NiSi [Pnma], free-standing 1.28 nm diameter [010] nanowire, 36 atoms per repeat, as Ni18Si18, 300 K, current along the wire | PBEsol on rescaled r2SCAN geometries (remark: not checked against measurements) | ballistic Landauer conductance: 8.03 G₀ | G_ballistic/A: 0.487 ×10¹⁵ S/m² | ratio of ballistic conductance per cross-sectional area to that of the bulk: 0.844 | ratio of electrical conductivity to that of the bulk for a common constant relaxation time: 0.506
β-Si3N4(0001) with 6.0 NH2 and 6.0 NH per nm², band of the bend of NH bonded to two Si (the 2nd highest in wavenumber of 3 such; one mode per cell) at the reacting site after the step N-H* + SiMe2(NMe2)2 → N-SiMe2(NMe2)* + HNMe2, 1.5 nm² cell | GGA-PBEsol (remark: not checked against measurements; the product may have lower forms; rough, from few k-points) | per-cell infrared absorption intensity summed over x and y in the surface plane: 230 km/mol
amorphous InGaZnO4 of low density (4.75 g/cm³), O atom (bonded to 1 In and 2 Ga; 2.65 Å from the defect) at an O vacancy (charge 0; the missing O was bonded to 3 In; nearest metals In at 1.9 Å, In at 2.1 Å, In at 2.4 Å, Ga at 3.3 Å and Ga at 3.6 Å) | r²SCAN (remark: not checked against measurements; a learned potential made the glass; with the core hole its sign may differ) | O 1s BE shift (initial state only) vs. mean O BE of the defect-free film: 0.38 eV | initial-state contribution to the O 1s binding energy shift, referenced to the same atom with no defect present: -0.27 eV
N-doped amorphous Ga-Zn-O (one N_O, Ga:Zn = 2:1), O site originally coordinated by two Ga (1.85, 1.92 Å) and two Zn (2.20, 2.24 Å), Fermi level at the CBM, relative to ½N₂ and ½O₂ | HSE (remark: a learned potential made the glass; not checked against measurements, and a related check on crystals missed; one site in one model; may include the glass's own relaxation) | E_f (q = +1): 6.39 eV | E_f (q = -1): 3.44 eV
reaction Rh(EtCp)(cod)* → Rh(cod)* + (EtCp)* on Rh(111), cod: 1,5-cyclooctadiene | harmonic transition-state theory on RPBE//rev-vdW-DF2 (remark: the path may rise further; only an estimate, as no saddle converged; the reactant is unbound in this method, so this means little) | log10(kf/s⁻¹) at 200 °C: 4.7 | log10(kf/s⁻¹) at 300 °C: 6.0 | log10(kf/s⁻¹) at 400 °C: 7.0
HfSiO4 [I41/amd], Si on Hf's site, charge +1, spin 1/2, about C1 symmetry | HSE (remark: a lower, rearranged state exists) | total spin population on the Hf atoms: -0.01 electrons | total spin population on the O atoms: 1.03 electrons | total spin population on the Si atoms: -0.02 electrons
the gas-phase dissociation GeMe3(OH) → GeMe3 + OH | r2SCAN-D4//ωB97X-D3(BJ) (remark: not checked against measurements) | bond dissociation energy at 0 K: 4.39 eV
(101) surface of α-cristobalite SiO₂ with 4.9 Q³ silanols/nm², band of the O-H stretch of hydrogen-bonded OH bonded to In and Si (one mode per cell) at the reacting site after the step O-H* + InMe3 → O-InMe2* + CH4, 1.6 nm² per periodic cell | GGA-PBEsol (remark: not checked against measurements; the product may have lower forms) | integrated IR absorption intensity per cell, polarised along the surface normal: 2.9 km/mol
non-crystalline In–Ga–Zn oxide with [In]:[Ga]:[Zn] = 1:2:1, Ga atom (bonded to 4 O; 3.83 Å from the defect) at an O vacancy (charge +2; the missing O was bonded to 2 In and 1 Ga; nearest metals Ga at 2.0 Å, In at 2.0 Å, In at 2.9 Å, In at 3.4 Å and Ga at 3.5 Å) | LAK on r2SCAN geometries (remark: such values missed their lab check; a learned potential made the glass; includes a lasting rearrangement of the glass) | ⁷¹Ga C_Q: -12.6 MHz
the gas-phase dissociative ionization e⁻ + GaCl(NMe3) → Ga(NMe3) + Cl⁺ + 2 e⁻ | r2SCAN-D4//ωB97X-D3(BJ) (remark: not checked against measurements) | minimum energy thermochemically required for the reaction at 0 K: 17.85 eV
tetragonal germania, carbon interstitial (Cᵢ), atoms exchanged with reservoirs of the pure elements | rev-vdW-DF2 with HSE06 band edges (remark: a lower state may be missing; an unsure finite-size correction; not checked against measurements) | formation energy (EF = Eg/2): 3.46 eV | most stable charge state with the Fermi level at midgap: 4 e
hexagonal molybdenum phosphide (MoP) [P-6m2, no. 187], free-standing 0.84 nm thick (10-10) film, P-terminated upper face, dissimilar lower face, 6 atomic layers | PBEsol + non-self-consistent spin-orbit coupling on rescaled r2SCAN geometries | N(EF): 0.822 states/(eV atom)
orthorhombic HZO (HfZrO₄) [Cmmm, no. 65], substitutional tungsten impurity at the hafnium site (W_Hf) | r2SCAN with HSE06 band edges | zero-phonon energy for hole capture at a centre of charge +1: 2.99 eV | E_rel (h⁺ capture at q = +1): 1.06 eV | average phonon energy for hole capture in charge state +1: 79 meV | lower limit of the Huang-Rhys parameter for hole capture at q = +1: 13.4 | classical hole capture barrier (q = +1): 0.88 eV | free-to-bound emission linewidth at 300 K (hole capture in charge state +1): 0.71 eV
the gas-phase reaction SiMe2(OH)2 → SiMe2(OH) + OH | PBE0-D3(BJ) | d(Si-O) to the leaving ligand in the reactant: 1.653 angstrom | total WMBO to the leaving ligand: 0.78 | relaxed force constant (1/compliance constant) of the scissile bond: 448 N/m | QTAIM charge of the leaving ligand in the reactant: -0.83 e | vertical electronic dissociation energy (unrelaxed fragments): 550 kJ/mol
Σ3 (112) symmetric tilt grain boundary about the [1-10] axis in CsCl-type RuAl, with Ta substituting for Ru, number of solute atoms per unit GB area = 1.15 nm⁻² | RPBE (remark: not checked against measurements) | E_seg at the most stable site vs. the same site type in bulk RuAl (negative if bound): -0.68 eV
interstitial F in a stack of monoclinic HfO₂(010) between TiN(001) electrodes with 7.5 extra O per nm², 0.6 angstrom from the electrode's outer atomic plane at interface no. 1, 9.4×10¹³ per square centimetre | LAK (remark: one site in one model) | number of electrons donated to the metal gate by the defect, Bader partitioning: -0.92 | Q_Bader(F): -0.81 e